1. In3PAsSb [P3m1, no. 156]: DFT-PBEsol lowest optical phonon frequency at Γ (imaginary shown as negative) 32.44 cm⁻¹
2. CdGeN2 [P3m1, no. 156]: MACE-MPA-0 (machine-learned potential) lowest optical phonon frequency at Γ (imaginary shown as negative) 67.32 cm⁻¹
3. Zn2SeTe [P3m1]: DFT (LDA) lowest optical phonon frequency at Γ (imaginary shown as negative) 42.30 cm⁻¹
4. FeMoGe2 [P2_1, no. 4]: PET-OMat-S (machine-learned potential) lowest optical phonon frequency at Γ (imaginary shown as negative) 97.60 cm⁻¹
5. RuNiAl2 [P4/mmm, no. 123]: DFT-PBEsol lowest optical phonon frequency at Γ (imaginary shown as negative) 167.1 cm⁻¹
6. CaMgGe [F-43m, no. 216]: PET-OMat-S (machine-learned potential) lowest optical phonon frequency at Γ (imaginary shown as negative) 193.8 cm⁻¹
7. Sb4Te5Se [Cm, no. 8]: SevenNet-0 (machine-learned potential) lowest optical phonon frequency at Γ (imaginary shown as negative) 28.74 cm⁻¹
8. NiAgCu2 [P-3m1, no. 164]: DFT-PBE lowest optical phonon frequency at Γ (imaginary shown as negative) 58.41 cm⁻¹
9. Fe2PtNi9 [P-3m1, no. 164]: DFT-PBE lowest optical phonon frequency at Γ (imaginary shown as negative) 96.61 cm⁻¹
10. Hf2V2CN3 [C2/m, no. 12]: PET-MAD-S 1.6 (machine-learned potential) lowest optical phonon frequency at Γ (imaginary shown as negative) 115.2 cm⁻¹
11. In4AlAs5 [Cm, no. 8]: PET-OMat-S (machine-learned potential) lowest optical phonon frequency at Γ (imaginary shown as negative) 49.22 cm⁻¹
12. Hf2TiSnS8 [P2/m, no. 10]: PET-OMAD-S+D3(BJ) (machine-learned potential) lowest optical phonon frequency at Γ (imaginary shown as negative) 52.23 cm⁻¹